Mo2C (space group Pbcn), substitutional Cu on the C site
functional: r2SCAN
Bader charge of Cu: -0.86 e
magnetic moment of Cu: 0.0 μB
relaxation volume: 10.8 Å³
shortest Cu-Mo distance: 2.30 Å
shortest Cu-C distance: 2.98 Å

amorphous Si3N4 surface with 4.3 NH2 nm⁻² and 4.3 NH nm⁻², reaction Mo(CO)6 → Mo(CO)5* + CO at a full inhibitor layer of HCOOH (bound by HCOOH + NH2* → CHO2* + NH3; 4.3 per nm²), surface cell area 1.16 nm², p = 10 Pa
functional: transition-state theory on optB88-vdW//r2SCAN+rVV10
remark: not checked against measurements; an unconfirmed saddle; its edge-sharing tetrahedra may be unusually reactive; one patch of a glass that a learned potential made; the slab has a lower form; with estimated vibrations
log10 of the rate constant of the reaction from the adsorbed state in s⁻¹ (250 °C): 0.1

Br-Si(100)(2×1) with one Si-Br bond on each dimer atom, one impact of a neutral 15 eV Ar atom, incident along the normal, aimed at a point 0.1 Å from the middle of the widest gap between the top atoms, on a line that passes 1.90 Å from Si 1.2 Å below the top and 0.15 Å from Si 2.5 Å below the top, slab at 0 K
functional: r2SCAN molecular dynamics
remark: not checked against measurements; a longer run might end differently; one trajectory, not a mean
relaxed depth of the Ar that stays (below the host's highest atom, negative above it): -4.8 Å
distance from the Ar that stays to the nearest Br atom (after relaxing): 3.83 Å
number of the slab's bonds left broken (between the atoms that remain, after relaxing): 0.00

H_i in a-In-Ga-Zn-O (In:Ga:Zn = 2:1:3), S5 (162-atom structural model)
functional: r2SCAN
remark: a learned potential made the glass; not checked against measurements; the RPA puts such levels lower in energy; the trap may ionise in a larger cell
transition level below conduction band (+1/-1, between each charge's most stable site): -0.99 eV

substitutional N on the O site in amorphous In-Zn-O (In:Zn = 2:1), at the oxygen site with four indium nearest neighbours at 2.10, 2.18, 2.26 and 2.26 Å prior to defect formation
functional: HSE06 (relaxed in HSE06)
remark: a learned potential made the glass; not checked against measurements, and a related check on crystals missed; one site in one model
transition level below conduction band (+1/0): -0.23 eV
transition level below conduction band (0/-1): 0.45 eV
transition level above valence band (+1/-1): 1.82 eV
transition level above valence band (+1/0): 2.16 eV
transition level above valence band (0/-1): 1.49 eV

Cl substituting for Ti at the coherent interface of C54 TiSi2(001) with O-terminated α-quartz SiO2(0001), one solute atom per 0.59 nm², matched at 1:1 surface cells, rotated by 0.1°, SiO2 strained by -2.9% and -3.4%, with a the shortest axis and c the longest
functional: PBEsol
remark: the same calculation in r2SCAN missed its lab check; an idealized interface, with no sites tried inside the SiO2; the fracture surfaces are metastable; the conductor would break within itself first; the bare oxygen-rich face may have a lower form
Rice-Wang change in the work of separation per solute atom (negative if embrittling) (solute on the TiSi2 fracture surface): -3.08 eV

the Σ15 (5-12)[11-2] symmetric tilt grain boundary in bcc Mo
functional: r2SCAN
radius of the largest interstitial hole, to the nearest nucleus: 2.19 Å

gas-phase reaction BH3(PH3) → BH3 + PH3
functional: a collision-limit estimate on r2SCAN-D4//PBE0-D3(BJ)
remark: not checked against measurements
log10 of an upper bound on the high-pressure rate constant in s⁻¹ (200 °C): 4.5
log10 of an upper bound on the high-pressure rate constant in s⁻¹ (300 °C): 6.7
log10 of an upper bound on the high-pressure rate constant in s⁻¹ (400 °C): 8.2

initially bare InP(110), after adsorbing 16.3 Cl per nm², removal of one surface atom as PCl3(g), 1.47 nm² cell
functional: r2SCAN+rVV10
remark: not checked against measurements; a rebuilt layer, which a real surface needn't reach; an upper bound
removal energy (at the easiest site found, with any ligands taken from the surface): 0.78 eV

amorphous In-Ga-Zn oxide (In:Ga:Zn = 4:2:3), In atom (bonded to 4 O at 2.03 to 2.07 Å), defect-free, quenched sample 6
functional: r2SCAN with semicore states
remark: such values missed their lab check, which had only other elements; a learned potential made the glass
quadrupole coupling C_Q of ¹¹⁵In: 54 MHz

substitutional F on the O site in amorphous In-Zn-O (In:Zn = 1:1), O site with Zn–O = 1.97 Å and In–O = 2.17, 2.17, 2.22 Å before defect formation
functional: DD-PBE0
remark: a learned potential made the glass; not checked against measurements; one site in one model
reaction energy of filling the O vacancy (negative if favourable) (from ½F2, charge 0 when empty and +1 when filled, Fermi level at the conduction band minimum): -4.75 eV
reaction energy of filling the O vacancy (negative if favourable) (from ½F2, charge +2 when empty and +1 when filled, Fermi level at the conduction band minimum): -4.69 eV

the aqueous equilibrium [Ta(C2H3O2)(OH)4(H2O)] + C2H4O2 ⇌ [Ta(C2H3O2)2(OH)3] + 2 H2O, ligand, in any protonation state: acetate
functional: ωB97M-V/SMD//B3LYP-D4 with 12 explicit outer waters plus a DLPNO-CCSD(T) correction found without them
remark: not checked against measurements, and ωB97M-V/SMD's mean absolute error on binding constants is 1.8 log units
log10 of the equilibrium constant at 25 °C: 0.8

reaction cyclo[C(CH2CH3)(Si)CHCHCHCH]* → (EtCp)* + Si* on Si-terminated NiSi2(111)
functional: r2SCAN+rVV10//rev-vdW-DF2
remark: the same calculation in rev-vdW-DF2 missed its lab check
activation barrier from the adsorbed reactant: 1.02 eV

elementary step cyclo[CCCCHCH]* ⟶ CCHCHCC* on the Al-terminated (100) facet of RuAl
functional: r2SCAN+rVV10//rev-vdW-DF2
remark: not checked against measurements
reaction energy (each species adsorbed separately): 0.55 eV

m-ZrO2(-111) surface hydroxylated with 4.5 bridge-bonded OH per nm², reaction O-H* + O-Hf(NEtMe)3* → (O)2Hf(NEtMe)2* + HNEtMe (later ligand exchange; following O-H* + Hf(NEtMe)4 → O-Hf(NEtMe)3* + HNEtMe; the grafted Hf is bonded to two O of the surface), 1.33 nm² surface cell
functional: transition-state theory on rev-vdW-DF2//r2SCAN+rVV10
remark: r2SCAN+rVV10 missed its lab check on barriers; the products lie above the transition state
log10 of the rate constant of crossing the barrier in s⁻¹ (100 °C): 1.0
log10 of the rate constant of crossing the barrier in s⁻¹ (200 °C): 3.6
log10 of the rate constant of crossing the barrier in s⁻¹ (300 °C): 5.3
log10 of the rate constant of crossing the barrier in s⁻¹ (400 °C): 6.5

gaseous ScH2(NH2), name: amidodihydridoscandium
functional: binary-encounter-Bethe (BEB) theory on Hartree-Fock orbitals with an ωB97M-V threshold
remark: not checked against measurements; Hartree-Fock's electronic state may differ from DFT's
electron-impact ionization rate coefficient (Maxwellian electrons, kT = 2 eV): 3.4e-16 m³/s
electron-impact ionization rate coefficient (Maxwellian electrons, kT = 3 eV): 2.5e-15 m³/s
electron-impact ionization rate coefficient (Maxwellian electrons, kT = 5 eV): 1.4e-14 m³/s
electron-impact ionization rate coefficient (Maxwellian electrons, kT = 10 eV): 6.3e-14 m³/s